* Sn₂GeSiO₈ [Cmm2, #35], biaxially strained by +1.5% in the (010) plane: rigid-ion Morse (force field) E_strained − E_unstrained 7.729 meV/atom, ⟨σ∥⟩ (tension positive) 7.740 GPa